First-principles data

1. D03 triiron aluminide: GGA-PBE magnetic moment 1.49 μB per atom; vs experimental value: saturation moment per atom 1.3 μB
2. manganese arsenide [P63/mmc, #194]: r²SCAN magnetic moment 1.57 μB per atom; vs experimental value: saturation moment per atom 1.7 μB (NiAs type, 0 K)